First-principles data

compound, space group, system, method, unit-cell edge length a [angstrom], cell parameter along the b axis [angstrom], lattice parameter c [angstrom], ρ_calc [g cm⁻³], average nearest-neighbour interatomic distance [angstrom], minimum first-shell distance around Ge [angstrom]
SnSi3Ge4, Amm2, -1.2% uniaxial strain along [010], GGA-PBEsol, 4.024, 7.958, 11.44, 4.473, 2.422, 2.375